rev-vdW-DF2//r2SCAN+rVV10 predicts that CoCp(CO)2 adsorbed on fluorinated monoclinic HfO2(001), with 7.6 bridging F per nm² (molecularly adsorbed at 0.95 per nm²) (remark: not checked against measurements; one of several forms of this termination; the surface is metastable, as it has a lower form) has an adsorbate binding energy Eb (more negative = stronger binding) of -0.77 eV.
HSE predicts that a Ru substitutional on Ga (RuGa) in wurtzite GaN (remark: a lower state may be missing) has a spectral width of the emission at T = 300 K (h⁺ capture, initial q = 0) of 0.53 eV.
GGA-PBEsol gives NiPd2Te2 [Ibam, no. 72] (r²SCAN geometry, c < a < b setting) a mean Fermi velocity vF of 4.60 ×10⁵ m/s.
r2SCAN with semicore states predicts that a Ga atom (bonded to 5 O at 1.84 to 2.01 Å) in amorphous Ga-Zn oxide (Ga:Zn = 1:2) (defect-free, quenched sample 1) (remark: such values missed their lab check; a learned potential made the glass) has a ⁷¹Ga quadrupole coupling constant (C_Q) of 11.9 MHz.
r2SCAN+rVV10 gives Co substitutional at the Te site of freestanding single-layer 2H-MoTe2 (remark: a lower bound, as the guest's own compounds aren't counted; not checked against measurements) a neutral defect formation energy under Mo-rich conditions, with μ_Co referenced to hcp Co of 2.92 eV and a neutral defect formation energy under Te-rich conditions, with μ_Co referenced to hcp Co of 3.25 eV.
HSE06 at r2SCAN's lattice gives the Sb–N complex (Sb_Si–N_i) in diamond cubic Si [Fd-3m, no. 227] (charge +1, Cs symmetry, local vibrational mode: the 2nd highest of 2) a harmonic mode frequency ω (64-site supercell, Brillouin zone sampled at one point) of 800 cm⁻¹.
ωB97M(2)//PBE0-D3(BJ) gives the gas-phase reaction Nb(OEt)5 + SiH4 → NbH(OEt)4 + SiH3(OEt) (remark: not checked against measurements) a molar enthalpy of reaction, Δ_rH_m, at 298 K of 43.1 kJ mol⁻¹.
one-shot HSE06 on r2SCAN+rVV10 orbitals and geometries predicts that a slab model of the orthorhombic Pca21 Hf0.5Zr0.5O2 (001) surface (free-standing, 2 cation layers) (P along c, Hf and Zr ordered on alternate planes, F⁻ adsorption on the positive side and F-for-O substitution on the negative side, 1 of each per 26 Å²) (remark: this method missed its lab check; it may have no barrier to the lower form; only metastable; the k-mesh can miss a band edge) has a bulk-referenced IP on the positive side of the polarization of 8.53 eV and an IE from the bulk valence band edge (P⁻ face) of 8.50 eV.
PBEsol + Boltzmann transport with a constant mean free path gives IrMg3 [P63/mmc, no. 194] (geometry optimized at the r²SCAN level) (remark: the same calculation in r2SCAN missed its lab check) an ordinary Hall coefficient R0 at 295 K in a weak field parallel to a (negative for electron-like carriers) of 1.03 ×10⁻¹⁰ m³/C, a low-field ordinary RH (295 K, H ∥ c) of 0.753 ×10⁻¹⁰ m³/C and a 295 K ordinary Hall coeff. (low field, avg. over directions, − for electrons, + for holes) of 0.939 ×10⁻¹⁰ m³/C.
RPBE predicts that O at the asymmetric 52.2° grain boundary (3 -4 0)/(2 -11 10) (Σ75) in fcc Ir (lowest-energy configuration found, 1.8 solute atoms/nm²) (remark: not checked against measurements; the solute changed the boundary's structure) has an E_seg relative to the most stable site in bulk Ir, averaged per solute atom (negative if bound) of -1.98 eV.
LAK on r2SCAN geometries gives an O atom (bonded to 2 In and 2 Ga at 1.87 to 2.56 Å) in a-InGaZnO (In:Ga:Zn = 3:1:1) (pristine, quenched model 2) (remark: such values missed their lab check; a learned potential made the glass) a C_Q(¹⁷O) of 4.20 MHz.
r²SCAN predicts that the B–vacancy complex (BGe–VSi) in zinc-blende Si0.5Ge0.5 [F-43m, no. 216] (ordered compound, not a random alloy, M_tot(q = -1) = 2 μB, M_tot(q = -2) = 1 μB) (remark: the spin is unsure; the pair isn't bound at some charges; such energies were too low in their lab check) has a vertical photoluminescence energy for electron capture at charge -1 of 0.07 eV, a vertical photoionization energy for electron emission from charge state -2 of 0.25 eV, a vertical emission energy for radiative capture of a hole by the defect in charge state -2 of 0.52 eV and a vertical photoionization energy for hole emission from charge state -1 of 0.70 eV.
r²SCAN gives slip by [100] on (010) in TaP [I41md] (between atomic planes 1.66 Å apart) a magnitude of the slip vector of 3.323 Å.
PBE0-D3(BJ)//ωB97X-D3(BJ) predicts that the gas-phase ion-pair formation e⁻ + CF2BrI → CF2Br⁺ + I⁻ + e⁻ (remark: not checked against measurements) has a thermochemical threshold at 0 K of 7.43 eV.
RPBE//rev-vdW-DF2 gives CH2NH* → CHNH* + H* on the Si-terminated tetragonal WSi2(112) surface an ETS − EIS, with the adsorbed reactant as initial state of 1.16 eV and a saddle-point energy with respect to the gaseous reactant of -0.04 eV.
ωB97M-V//ωB97X-D3(BJ) gives gaseous HfF4(SMe2) (name: (dimethyl sulfide)tetrafluorohafnium) a S 3p weight in the excess-electron MO of the fragmented anion of 75 %, a C 2p weight in the excess-electron MO of the fragmented anion of 15 % and an RMS radius of the excess-electron orbital in the fragmented anion of 2.0 Å.
r2SCAN+rVV10 gives rutile TiO2 with 1 Si for Ti in 8 formula units ((101) film clamped to the lattice of MoO2, space group P1, the ideal rutile cell's axes) (remark: not checked against measurements) a lattice parameter along the a axis of 4.646 Å, a b-axis length of 4.848 Å, a unit cell parameter c of 2.880 Å, a volume per formula unit of 32.40 Å³ and a maximum deviation of the cell angles from 90° of 2.8 deg.
HISS gives interstitial H near the interface of HfO2 on Si(001) (0.3 Å into the Si from interface 1, the upper (001) face of Si against HfO2, bonded to 1 O at charge +1, bonded to 2 Hf at charge -1) (remark: one site in one model; one charge is only metastable; a lower state of another sort isn't counted; its depth differs with its charge; the same calculation in HSE06 missed its lab check) a +1/0 CTL with respect to the VBM of Si of 3.47 eV and a 0/-1 CTL with respect to the VBM of Si of -0.13 eV.
optB88-vdW//r2SCAN+rVV10 gives an inhibitor layer of butanethiol (bound by BuSH + OH* → C4H9S* + H2O) on amorphous TiO2 surface with an OH density of 4.1 nm⁻² (slab cell with a surface area of 1.46 nm²) (remark: r2SCAN+rVV10 missed its lab check on layers' densities and losses; one patch of a glass that a learned potential made) a differential adsorption reaction energy per molecule, 0 → 0.7 molecules/nm² (negative = exothermic) of -0.30 eV, a differential adsorption reaction energy per molecule, 0.7 → 1.4 molecules/nm² (negative = exothermic) of -0.04 eV and a differential adsorption reaction energy per molecule, 1.4 → 2 molecules/nm² (negative = exothermic) of -0.12 eV.
r²SCAN predicts that an O atom (bonded to 1 In, 1 Ga and 1 Zn; 3.74 Å from the defect) at interstitial H (charge +1; as a hydroxyl; nearest metals Zn at 2.4 Å, Ga at 2.5 Å, Ga at 2.5 Å, In at 2.6 Å and In at 3.0 Å) in amorphous InGaZnO4 of low density (5.53 g/cm³) (remark: not checked against measurements; a learned potential made the glass; without the cell's charged background, about 0.2 eV higher per unit of positive charge; with the core hole its sign may differ) has an initial-state ΔBE(O 1s) vs. the O mean in the defect-free film of 0.26 eV and an initial-state O 1s core-level binding energy shift relative to the same atom in the defect-free structure of 0.01 eV.
scalar-relativistic r2SCAN predicts that an isolated pair of neutral Mg and Ru atoms (lowest electronic state found, the interaction energy over the bare nuclei's repulsion) (remark: not checked against measurements) has a screening function at an interatomic distance of 1.1 Å of 0.00839, a screening function at an interatomic distance of 1.2 Å of 0.00586, a screening function at an interatomic distance of 1.3 Å of 0.00414, a screening function at an interatomic distance of 1.4 Å of 0.00287, a screening function at an interatomic distance of 1.5 Å of 0.00196 and a screening function at an interatomic distance of 1.6 Å of 0.00131.
DD-RSH-CAM predicts that Al on Si's site in ZrSiO4 [I41/amd] has an Al–O nearest-neighbour bond length for charge +1 of 1.66 Å, a magnitude of the Al displacement from its lattice site for defect charge +1 of 0.42 Å, an Al–O nearest-neighbour bond length for charge 0 of 1.70 Å, a magnitude of the Al displacement from its lattice site for defect charge 0 of 0.19 Å, an Al–O nearest-neighbour bond length for charge -1 of 1.73 Å and a magnitude of the Al displacement from its lattice site for defect charge -1 of 0.00 Å.
scalar-relativistic ωB97M-V predicts that a free pair of neutral argon and strontium atoms (lowest-energy electronic solution found, vs. two non-interacting atoms) (remark: not checked against measurements) has an energy relative to the separated atoms at R = 3.25 Å of 0.178 eV, an energy relative to the separated atoms at R = 3.5 Å of 0.101 eV, an energy relative to the separated atoms at R = 3.75 Å of 0.050 eV and an energy relative to the separated atoms at R = 4 Å of 0.019 eV.
DD-PBE0 gives substitutional N at the O site in a-InGaZnO with In:Ga:Zn = 4:1:1 (for EF at the conduction band minimum and ½N2 and ½O2 reservoirs, at the oxygen site formerly bound to indium at 2.04, 2.09 and 2.12 Å) (remark: a learned potential made the glass; not checked against measurements, and a related check on crystals missed; a single hole may be bound too weakly; one site in one model) a formation energy in charge state 0 of 4.60 eV.
ωB97X-D3(BJ) gives the transition state of the gas-phase ligand exchange Pt(MeCp)(CH3)3 + SiH2I2 → Pt(MeCp)(CH3)2I + SiH2ICH3 (singlet path) an imaginary frequency ν‡ (absolute value) of 135 cm⁻¹, a length of the additional Pt-Si bond between the two reactants of 2.48 Å, a MBO(Pt–Si) for the additional bond between reactants 1 and 2 of 0.29, a length of the additional Pt-H bond between the two reactants of 1.82 Å, a MBO(Pt–H) for the additional bond between reactants 1 and 2 of 0.30 and a q_Hirshfeld (first reactant fragment) of 0.16 e.
transition-state theory on rev-vdW-DF2//r2SCAN+rVV10 predicts that the reaction N-H* + HfI4 → N-HfI3* + HI at a full inhibitor layer of acetic acid (bound by AcOH + NH2* → C2H3O2* + NH3; 4.3 per nm²) on amorphous Si3N4 with 4.3 NH2 and 4.3 NH per nm² (1.16 nm² cell, gas at 10 Pa) (remark: not checked against measurements; its edge-sharing tetrahedra may be unusually reactive; one patch of a glass that a learned potential made; the slab has a lower form; with estimated vibrations) has a log10 of the net turnover frequency in s⁻¹ at 150 °C, neglecting competing reactions of -9.8, a log10 of the net turnover frequency in s⁻¹ at 250 °C, neglecting competing reactions of -8.4 and a log10 of the net turnover frequency in s⁻¹ at 350 °C, neglecting competing reactions of -7.4.
HSE predicts that polar o-HfO2 co-doped with cation-site Sc (3.12%) and anion-site H (1.56%) (zero stress, single Hf31ScO63H SQS, single domain, axis 1 ∥ long axis, axis 3 ∥ P (fluorite reference)) (remark: not checked against measurements) has a stiffness coefficient C11 of 380 GPa, a stiffness coefficient C22 of 417 GPa, a stiffness coefficient C33 of 413 GPa, a stiffness coefficient C23 of 132 GPa, a stiffness coefficient C13 of 107 GPa and a stiffness coefficient C12 of 143 GPa.
PBEsol ΔSCF on HSE06 geometries predicts that a Si atom (bonded to 3 O at 1.62 to 1.65 Å and 1 Si at 2.62 Å; 1.4 Å from the defect's centre; 3.3 Å into the amorphous SiO2 from the interface) at an O vacancy (charge 0; 3.0 Å into the amorphous SiO2 from the interface) in a stack of SiO2 on Si0.75Ge0.25(001) pseudomorphic to Si (remark: atoms' shifts narrowly missed their lab check; one small model of the interface; the alloy is an ordered stand-in; a final state kept from drawing electrons into an empty level; the frozen core made Si's shifts 12% too large in test molecules; includes this model's interface dipole) has an EB(Si 2p) − ⟨EB⟩(Si 2p inside defect-free Si0.75Ge0.25) of 3.58 eV, an initial-state Si 2p CLS vs. the mean line of the defect-free Si0.75Ge0.25 interior of 1.86 eV and a ΔEB(Si 2p), final-state component, referred to the average line inside the Si0.75Ge0.25 in the defect-free structure of 1.72 eV.
transition-state theory on optB88-vdW//r2SCAN+rVV10 predicts that Mo(C6H6)2 adsorbed on SiOCH, modeled as methylated amorphous SiO2 with 2.8 Si-CH3 and 1.4 OH per nm² (slab cell with a surface area of 1.45 nm²) (remark: not checked against measurements; a structure isn't fully relaxed; one patch of a glass that a learned potential made; the slab may have a lower form) has an Arrhenius activation energy Ea,des for desorption of the intact molecule, T = 250 °C of 0.76 eV, a base-10 logarithm of the rate constant for desorption of the intact molecule in s⁻¹ at 150 °C of 7.6, a base-10 logarithm of the rate constant for desorption of the intact molecule in s⁻¹ at 250 °C of 9.3, a base-10 logarithm of the rate constant for desorption of the intact molecule in s⁻¹ at 350 °C of 10.5 and a base-10 logarithm of the rate constant for desorption of the intact molecule in s⁻¹ at 450 °C of 11.3.
r2SCAN+rVV10 predicts that SiH(NMe2)3 adsorbed on bare Pt(111) (molecularly adsorbed at 0.94 per nm²) (remark: this method missed its lab check; at best metastable, as a reacted form is lower in r2SCAN+rVV10) has an adsorbate binding energy Eb (more negative = stronger binding) of -2.07 eV.
r2SCAN-D4//ωB97X-D3(BJ) gives the gas-phase dissociative electron attachment e⁻ + Zr(OEt)2 → Zr(OEt)⁻ + OEt (remark: not checked against measurements; a ground state's spin is unsure; a structure keeps a stray imaginary mode) a thermochemical threshold at 0 K of 4.34 eV.
PBEsol on r2SCAN+rVV10 geometries predicts that a proton sitting on O at the 180° domain wall parallel to (100) in the polar orthorhombic Pca2₁ phase of ZrO2 (with the tetragonal pattern reversed and the polar layers in register, charge +1, defect at (0.25, 0.75, 0.25) of the non-polar parent's cell, 3-fold O site, one defect per 51 Å² of wall, wall moving with oxygen crossing the cation plane) (remark: not checked against measurements; uncorrected for its images' field, which can attract the wall) has an energy barrier for the domain wall to step through the defect in the easier direction of 0.000 eV, a harder-direction activation barrier for a domain-wall step across the defect of 0.162 eV, an overall migration barrier of the domain wall past the defect in the easier direction of 0.392 eV and a ΔE_barrier for the DW to pass the defect, overall, harder direction of 0.402 eV.